DFT results

melt-quenched amorphous InGaZnO4 (quench rate 3 K/ps), Zn atom (bonded to 4 O; to 5 O without the defect; 3.60 Å from the defect) at interstitial H (charge -1; as a hydroxyl; nearest metals Ga at 2.4 Å, In at 2.6 Å, Ga at 2.7 Å, Ga at 2.9 Å and Zn at 3.1 Å) by HSE06 on r2SCAN geometries (remark: such values missed their lab check; a learned potential made the glass; metals trap two of the electrons, and in HSE06 such forms are almost never as stable as charge +1) => ⁶⁷Zn quadrupolar coupling constant C_Q 22.6 MHz